Ta$_{2}$LiNaO$_{6}$ (space group R3, No. 146) / DFT (PBEsol) / formation enthalpy: -2.71 eV per atom
Pt$_{4}$O$_{4}$SeS$_{3}$ (space group P3m1, No. 156) / vdW-DF-cx / formation enthalpy: -0.51 eV per atom